crystal, symmetry, case, method, calculated energy band gap [eV]
CaSnS2, P4/nmm, -, HSE06, 0.85
LaSc₂In₃, No. 123, "(101) surface plane, 10.3 Å film", HSE06, 0.00
Ba₂PtCuZn₆, No. 166, -, PBEsol, 0.00
Ta₃WMo₂, No. 65, "(100) surface plane, 6.9 Å film", HSEsol+SOC, 0.00
SnSi3, Pmmn, -, PBEsol, 0.21
Mg₂CdHg₂Te₅, No. 21, -, HSE06, 1.38
W₅Ir₄Ni, No. 123, "(110) surface plane, 5.8 Å film", HSE06, 0.00
SrPb₂C₃O₉, No. 5, -, mBJ, 5.46
PdNi2Sn4, P-1, -, N12, 0.00
TiNb₄Ge₃, No. 140, "(101) surface plane, 11.2 Å film", r²SCAN, 0.00
MoCoNi₂Si₅, No. 44, "(100) surface plane, 5.7 Å film", HSE06, 0.00
Y₄HfRh₅, No. 123, -, r²SCAN, 0.00